DFT results

Within scalar-relativistic LDA, an isolated pair of neutral Sr and Xe atoms (lowest electronic state found, classical scattering by the repulsive part of the potential, by centre-of-mass energy) (remark: not checked against measurements) is found to have a diffusion cross section at 100 eV of 6.11 Å², a diffusion cross section at 300 eV of 3.60 Å², a diffusion cross section at 1000 eV of 1.90 Å² and a diffusion cross section at 3000 eV of 1.00 Å².
Within scalar-relativistic Hartree-Fock, an isolated system of one neutral beryllium atom and one neutral potassium atom (lowest-energy state found, classical scattering from the repulsive branch, as a function of c.m. collision energy) (remark: not checked against measurements) is found to have a diffusion cross section at 100 eV of 2.05 Å², a diffusion cross section at 300 eV of 0.930 Å², a diffusion cross section at 1000 eV of 0.351 Å² and a diffusion cross section at 3000 eV of 0.123 Å².
an isolated system of one neutral zinc atom and one neutral bromine atom (lowest-energy state found, classical scattering from the repulsive branch, as a function of c.m. collision energy) was studied in scalar-relativistic CCSD(T) (remark: not checked against measurements), where its diffusion cross section at 100 eV equals 3.80 Å², its diffusion cross section at 300 eV equals 2.38 Å², its diffusion cross section at 1000 eV equals 1.35 Å² and its diffusion cross section at 3000 eV equals 0.695 Å².
an isolated system of one neutral helium atom and one neutral krypton atom (lowest-energy state found, classical scattering from the repulsive branch, as a function of c.m. collision energy) was studied in scalar-relativistic MP2 (remark: the same calculation in r2SCAN missed its lab check on noble gases' repulsion below 80 eV; less sure, as one determinant describes the pair poorly), where its diffusion cross section at 100 eV equals 1.64 Å², its diffusion cross section at 300 eV equals 0.764 Å², its diffusion cross section at 1000 eV equals 0.276 Å² and its diffusion cross section at 3000 eV equals 0.0969 Å².
Within scalar-relativistic PBE0, an isolated system of one neutral boron atom and one neutral lead atom (lowest-energy state found, classical scattering from the repulsive branch, as a function of c.m. collision energy) (remark: not checked against measurements) is found to have a diffusion cross section at 100 eV of 2.88 Å², a diffusion cross section at 300 eV of 1.66 Å², a diffusion cross section at 1000 eV of 0.800 Å² and a diffusion cross section at 3000 eV of 0.360 Å².
Within scalar-relativistic ωB97M-V, an isolated system of one neutral zirconium atom and one neutral molybdenum atom (lowest-energy state found, classical scattering from the repulsive branch, as a function of c.m. collision energy) (remark: not checked against measurements) is found to have a diffusion cross section at 100 eV of 4.45 Å², a diffusion cross section at 300 eV of 2.99 Å², a diffusion cross section at 1000 eV of 1.71 Å² and a diffusion cross section at 3000 eV of 0.891 Å².
Within scalar-relativistic ωB97M-V, an isolated pair of neutral Ru and Te atoms (lowest electronic state found, classical scattering by the repulsive part of the potential, by centre-of-mass energy) (remark: not checked against measurements) is found to have a diffusion cross section at 100 eV of 5.39 Å², a diffusion cross section at 300 eV of 3.49 Å², a diffusion cross section at 1000 eV of 1.94 Å² and a diffusion cross section at 3000 eV of 1.06 Å².
an isolated system of one neutral bromine atom and one neutral palladium atom (lowest-energy state found, classical scattering from the repulsive branch, as a function of c.m. collision energy) was studied in scalar-relativistic MP2 (remark: not checked against measurements; less sure, as one determinant describes the pair poorly), where its diffusion cross section at 3000 eV equals 0.863 Å².
Within scalar-relativistic ωB97M-V, an isolated pair of neutral Ru and Ag atoms (lowest electronic state found, classical scattering by the repulsive part of the potential, by centre-of-mass energy) (remark: not checked against measurements) is found to have a diffusion cross section at 100 eV of 4.89 Å², a diffusion cross section at 300 eV of 3.14 Å², a diffusion cross section at 1000 eV of 1.82 Å² and a diffusion cross section at 3000 eV of 1.01 Å².
Within scalar-relativistic MP2, an isolated pair of neutral Li and F atoms (lowest electronic state found, classical scattering by the repulsive part of the potential, by centre-of-mass energy) (remark: not checked against measurements; less sure, as one determinant describes the pair poorly) is found to have a diffusion cross section at 1000 eV of 0.135 Å² and a diffusion cross section at 3000 eV of 0.0403 Å².
Within scalar-relativistic PBE0, an isolated system of one neutral titanium atom and one neutral germanium atom (lowest-energy state found, classical scattering from the repulsive branch, as a function of c.m. collision energy) (remark: not checked against measurements) is found to have a diffusion cross section at 100 eV of 3.71 Å², a diffusion cross section at 300 eV of 2.22 Å², a diffusion cross section at 1000 eV of 1.11 Å² and a diffusion cross section at 3000 eV of 0.566 Å².
Within scalar-relativistic r²SCAN, an isolated system of one neutral tin atom and one neutral osmium atom (lowest-energy state found, classical scattering from the repulsive branch, as a function of c.m. collision energy) (remark: not checked against measurements) is found to have a diffusion cross section at 100 eV of 5.57 Å², a diffusion cross section at 300 eV of 3.65 Å², a diffusion cross section at 1000 eV of 2.11 Å² and a diffusion cross section at 3000 eV of 1.19 Å².
Within scalar-relativistic r²SCAN, an isolated pair of neutral Li and Ag atoms (lowest electronic state found, classical scattering by the repulsive part of the potential, by centre-of-mass energy) (remark: not checked against measurements) is found to have a diffusion cross section at 100 eV of 2.02 Å², a diffusion cross section at 300 eV of 1.05 Å², a diffusion cross section at 1000 eV of 0.456 Å² and a diffusion cross section at 3000 eV of 0.182 Å².
Within scalar-relativistic ωB97M-V, an isolated system of one neutral cadmium atom and one neutral indium atom (lowest-energy state found, classical scattering from the repulsive branch, as a function of c.m. collision energy) (remark: not checked against measurements) is found to have a diffusion cross section at 100 eV of 5.46 Å², a diffusion cross section at 300 eV of 3.54 Å², a diffusion cross section at 1000 eV of 1.97 Å² and a diffusion cross section at 3000 eV of 1.08 Å².
an isolated pair of neutral K and Ir atoms (lowest electronic state found, classical scattering by the repulsive part of the potential, by centre-of-mass energy) was studied in scalar-relativistic CCSD(T) (remark: not checked against measurements), where its diffusion cross section at 100 eV equals 4.15 Å², its diffusion cross section at 300 eV equals 2.65 Å², its diffusion cross section at 1000 eV equals 1.48 Å² and its diffusion cross section at 3000 eV equals 0.772 Å².
an isolated system of one neutral nitrogen atom and one neutral cadmium atom (lowest-energy state found, classical scattering from the repulsive branch, as a function of c.m. collision energy) was studied in scalar-relativistic r²SCAN (remark: not checked against measurements), where its diffusion cross section at 100 eV equals 2.74 Å², its diffusion cross section at 300 eV equals 1.59 Å², its diffusion cross section at 1000 eV equals 0.799 Å² and its diffusion cross section at 3000 eV equals 0.357 Å².
an isolated pair of neutral B and Ti atoms (lowest electronic state found, classical scattering by the repulsive part of the potential, by centre-of-mass energy) was studied in scalar-relativistic r²SCAN (remark: not checked against measurements), where its diffusion cross section at 100 eV equals 1.84 Å², its diffusion cross section at 300 eV equals 1.02 Å², its diffusion cross section at 1000 eV equals 0.419 Å² and its diffusion cross section at 3000 eV equals 0.163 Å².
Within scalar-relativistic ωB97M-V, the H–H pair (neutral atoms, isolated) (lowest-energy state found, classical scattering from the repulsive branch, as a function of c.m. collision energy) (remark: not checked against measurements) is found to have a diffusion cross section at 100 eV of 0.0534 Å².
Within scalar-relativistic LDA, an isolated system of one neutral fluorine atom and one neutral rhenium atom (lowest-energy state found, classical scattering from the repulsive branch, as a function of c.m. collision energy) (remark: not checked against measurements) is found to have a diffusion cross section at 100 eV of 2.86 Å², a diffusion cross section at 300 eV of 1.81 Å², a diffusion cross section at 1000 eV of 0.977 Å² and a diffusion cross section at 3000 eV of 0.484 Å².
Within scalar-relativistic r²SCAN, an isolated system of one neutral arsenic atom and one neutral rhodium atom (lowest-energy state found, classical scattering from the repulsive branch, as a function of c.m. collision energy) (remark: not checked against measurements) is found to have a diffusion cross section at 100 eV of 4.36 Å², a diffusion cross section at 300 eV of 2.85 Å², a diffusion cross section at 1000 eV of 1.55 Å² and a diffusion cross section at 3000 eV of 0.824 Å².
Within scalar-relativistic ωB97M-V, an isolated system of one neutral magnesium atom and one neutral selenium atom (lowest-energy state found, classical scattering from the repulsive branch, as a function of c.m. collision energy) (remark: not checked against measurements) is found to have a diffusion cross section at 100 eV of 3.16 Å², a diffusion cross section at 300 eV of 1.81 Å², a diffusion cross section at 1000 eV of 0.906 Å² and a diffusion cross section at 3000 eV of 0.413 Å².
Within scalar-relativistic r²SCAN, an isolated system of one neutral sodium atom and one neutral manganese atom (lowest-energy state found, classical scattering from the repulsive branch, as a function of c.m. collision energy) (remark: not checked against measurements) is found to have a diffusion cross section at 100 eV of 2.80 Å², a diffusion cross section at 300 eV of 1.51 Å², a diffusion cross section at 1000 eV of 0.697 Å² and a diffusion cross section at 3000 eV of 0.319 Å².
an isolated system of one neutral indium atom and one neutral lanthanum atom (lowest-energy state found, classical scattering from the repulsive branch, as a function of c.m. collision energy) was studied in scalar-relativistic CCSD(T) (remark: not checked against measurements), where its diffusion cross section at 100 eV equals 5.91 Å², its diffusion cross section at 300 eV equals 3.69 Å², its diffusion cross section at 1000 eV equals 2.10 Å² and its diffusion cross section at 3000 eV equals 1.12 Å².
Within scalar-relativistic r²SCAN, an isolated pair of neutral Cs and Pt atoms (lowest electronic state found, classical scattering by the repulsive part of the potential, by centre-of-mass energy) (remark: not checked against measurements) is found to have a diffusion cross section at 100 eV of 5.71 Å², a diffusion cross section at 300 eV of 3.85 Å², a diffusion cross section at 1000 eV of 2.27 Å² and a diffusion cross section at 3000 eV of 1.28 Å².
Within scalar-relativistic LDA, an isolated system of one neutral lithium atom and one neutral ruthenium atom (lowest-energy state found, classical scattering from the repulsive branch, as a function of c.m. collision energy) (remark: not checked against measurements) is found to have a diffusion cross section at 100 eV of 1.86 Å², a diffusion cross section at 300 eV of 1.00 Å², a diffusion cross section at 1000 eV of 0.443 Å² and a diffusion cross section at 3000 eV of 0.172 Å².
an isolated pair of neutral Cd and Tl atoms (lowest electronic state found, classical scattering by the repulsive part of the potential, by centre-of-mass energy) was studied in scalar-relativistic PBE0 (remark: not checked against measurements), where its diffusion cross section at 100 eV equals 5.87 Å², its diffusion cross section at 300 eV equals 3.85 Å², its diffusion cross section at 1000 eV equals 2.21 Å² and its diffusion cross section at 3000 eV equals 1.24 Å².
Within scalar-relativistic Hartree-Fock, an isolated system of one neutral magnesium atom and one neutral tantalum atom (lowest-energy state found, classical scattering from the repulsive branch, as a function of c.m. collision energy) (remark: not checked against measurements) is found to have a diffusion cross section at 100 eV of 3.88 Å², a diffusion cross section at 300 eV of 2.25 Å², a diffusion cross section at 1000 eV of 1.14 Å² and a diffusion cross section at 3000 eV of 0.573 Å².
Within scalar-relativistic ωB97M-V, an isolated system of one neutral barium atom and one neutral gold atom (lowest-energy state found, classical scattering from the repulsive branch, as a function of c.m. collision energy) (remark: not checked against measurements) is found to have a diffusion cross section at 100 eV of 5.83 Å², a diffusion cross section at 300 eV of 3.89 Å², a diffusion cross section at 1000 eV of 2.30 Å² and a diffusion cross section at 3000 eV of 1.29 Å².
Within scalar-relativistic CCSD(T), an isolated system of one neutral aluminum atom and one neutral osmium atom (lowest-energy state found, classical scattering from the repulsive branch, as a function of c.m. collision energy) (remark: not checked against measurements; a point of its curve is missing) is found to have a diffusion cross section at 100 eV of 3.87 Å².
an isolated system of one neutral hydrogen atom and one neutral osmium atom (lowest-energy state found, classical scattering from the repulsive branch, as a function of c.m. collision energy) was studied in scalar-relativistic PBE0 (remark: not checked against measurements), where its diffusion cross section at 100 eV equals 1.18 Å², its diffusion cross section at 300 eV equals 0.589 Å², its diffusion cross section at 1000 eV equals 0.229 Å² and its diffusion cross section at 3000 eV equals 0.0847 Å².
Within scalar-relativistic PBE0, an isolated system of one neutral zinc atom and one neutral hafnium atom (lowest-energy state found, classical scattering from the repulsive branch, as a function of c.m. collision energy) (remark: not checked against measurements) is found to have a diffusion cross section at 100 eV of 4.34 Å², a diffusion cross section at 300 eV of 2.76 Å², a diffusion cross section at 1000 eV of 1.59 Å² and a diffusion cross section at 3000 eV of 0.896 Å².
Within scalar-relativistic Hartree-Fock, an isolated system of one neutral gallium atom and one neutral indium atom (lowest-energy state found, classical scattering from the repulsive branch, as a function of c.m. collision energy) (remark: not checked against measurements) is found to have a diffusion cross section at 100 eV of 4.51 Å², a diffusion cross section at 300 eV of 2.90 Å², a diffusion cross section at 1000 eV of 1.58 Å² and a diffusion cross section at 3000 eV of 0.830 Å².